First-principles data

At the r2SCAN+rVV10 level, EtSH adsorbed on α-quartz SiO2(0001) with 9.7 geminal silanols per nm² (undissociated, 0.70 molecules/nm²) shows an E_def,surf of 0.19 eV, an adsorbate deformation energy of 0.00 eV, an adsorbate-surface interaction energy E_int at the adsorbed geometry of -0.63 eV and a non-local van der Waals contribution to the adsorption energy of -0.21 eV.